Formula; Symmetry; Case; Method; Remark; Result; measured
SnS2; Fd-3m; -; PBEsol; -; "a-axis length 10.36 Å; ρ 4.375 g cm⁻³; average nearest-neighbor distance ⟨d_NN⟩ 2.572 Å; min. Sn–1NN distance 2.572 Å; longest Sn–neighbour distance in the first coordination sphere 2.572 Å"; SnS2 (P-3m1): density 4.49 g/cm³
PbCdSSe; P-6m2, no. 187; -; PET-OMAD-S (machine-learned potential); doubtful: it includes the strain energy of another functional's geometry; heat of formation -0.32 eV per atom; -
filled skutterudite YOs4P12; -; -; PBEsol; doubtful; DOS near E_F (about ±0.4 eV) 0.208 states/eV per atom; -
NbSiC2; P3m1, no. 156; +1.5% uniaxial strain along [1-100]; PBE; -; calculated band gap 0.00 eV; -
IrCuAl4; P4/mmm, no. 123; -; PBEsol; -; volume per atom 16.6 Å^3/atom; -
CaCdMnO4; I4mm; -; PBEsol; -; volume per atom 11.3 Å^3/atom; -
GeSi2; P3m1, no. 156; -2.4% biaxial strain in the (11-20) plane; LDA; doubtful: so small a gap may close between the k-points; calculated band gap 0.04 eV; -
titanium monosilicide (TiSi); Cmmm, no. 65; +0.75% biaxial strain in the (001) plane; PBE; -; volume per atom 14.7 Å^3/atom; -
KScZr2O6; P4/mmm, no. 123; -; r2SCAN; -; heat of formation -3.12 eV per atom; -
CoZnTe2; P3m1, no. 156; +1.5% biaxial strain in the (11-20) plane; PBE; -; "a-axis length 4.255 Å; unit cell dimension c 7.112 Å; ρ 5.736 g cm⁻³; average nearest-neighbor distance ⟨d_NN⟩ 2.587 Å; min. Zn–1NN distance 2.650 Å; longest Zn–neighbour distance in the first coordination sphere 2.702 Å"; -
BiAlO3; R3m, no. 160; -; PBE; -; "a-axis length 5.421 Å; unit cell dimension c 6.803 Å; ρ 8.171 g cm⁻³; average nearest-neighbor distance ⟨d_NN⟩ 1.958 Å; min. Al–1NN distance 1.878 Å; longest Al–neighbour distance in the first coordination sphere 2.002 Å"; BiAlO3 (perovskite, R3c): density 8.201 g/cm³ (from unit-cell volume)
Be3Hg2ZnTe6; P3m1; -; PET-MAD-S 1.6 (machine-learned potential); -; lowest q = 0 optical phonon frequency ν_opt (minus sign if imaginary) 20.82 cm^-1; -